With HSEsol, we obtain for GaNbO4 (space group I-4) a theoretical min. direct gap of 6.638 eV.

With r²SCAN+D3(BJ), we obtain for InLaGe (space group #12) (remark: doubtful: it includes the strain energy of another functional's geometry) a formation energy per atom of -0.70 eV per atom.

With DFT-LDA, we obtain for SrCaGe2TeS3 (space group Pm) a hole effective mass (harmonic mean over directions) of 1.253 m_0.

Calculations on TlKSi (space group #187) with r²SCAN+D3(BJ) yield a mean density of states in a window of roughly ±0.2 eV centred on EF of 0.078 states/eV per atom.